Calculated properties

r²SCAN run on melt-quenched amorphous InGaZnO4 (quench rate 3 K/ps), O atom (bonded to 2 In and 2 Ga; to 1 In and 2 Ga without the defect; 3.13 Å from the defect) at an O vacancy holding one H (charge +1; as H on metal; the missing O was bonded to 2 In, 1 Ga and 1 Zn; nearest metals In at 2.1 Å, Zn at 2.2 Å, Ga at 2.2 Å, In at 2.8 Å and Ga at 3.3 Å) (remark: such values missed their lab check; a learned potential made the glass; includes a lasting rearrangement of the glass) finished: ¹⁷O NMR quadrupolar coupling parameter C_Q = 2.65 MHz, EFG asymmetry parameter η = 0.64